Calculated properties

Within SevenNet-l3i5 (machine-learned potential), Fe3Au8 [No. 12] (with the lattice vectors of Fe3Pd8) is found to have a bulk elastic modulus of 320 GPa. Within MACE-MPA-0 (machine-learned potential), Al5AsSe4 [No. 71] is found to have a bulk elastic modulus of 59 GPa. Y6IrO12 [R-3] was studied in MACE-MPA-0 (machine-learned potential), where its bulk elastic modulus equals 141 GPa. LaNiRuGe2 [No. 119] was studied in PBEsol, where its bulk elastic modulus equals 125 GPa. Within MACE-MPA-0 (machine-learned potential), NdMgPO [No. 166] is found to have a bulk elastic modulus of 89 GPa. TiMo2CrN4 [P3m1] was studied in MACE-MPA-0 (machine-learned potential), where its bulk elastic modulus equals 350 GPa. Within SevenNet-l3i5 (machine-learned potential), Ag2GeS3 [Cc] is found to have a bulk elastic modulus of 49 GPa. Within PBEsol, Sr2Sc2O5 [P4/mmm] is found to have a bulk elastic modulus of 122 GPa. SrBi2S4 [No. 63] was studied in MACE-MPA-0+D3(BJ) (machine-learned potential), where its bulk elastic modulus equals 61 GPa. Ruddlesden-Popper Ba2SnO4 was studied in HSE06, where its bulk elastic modulus equals 109 GPa. RbZn2Br5 [C2] was studied in PET-MAD-S 1.6 (machine-learned potential), where its bulk elastic modulus equals 10 GPa. Zr3Ni4 [I4/mmm] was studied in MACE-MPA-0 (machine-learned potential), where its bulk elastic modulus equals 111 GPa. ordered Nb0.8Ta0.2C [No. 87] was studied in PET-OMAD-S (machine-learned potential), where its bulk elastic modulus equals 276 GPa. Ba2CoLiN [P4/mmm] (on the lattice of Ba2CoAgN) was studied in PBEsol, where its bulk elastic modulus equals 55 GPa. Cr7Ge [I4/mmm] was studied in PET-OMat-S (machine-learned potential), where its bulk elastic modulus equals 138 GPa. NbV2C2 [No. 166] was studied in PET-OMAD-S (machine-learned potential), where its bulk elastic modulus equals 230 GPa.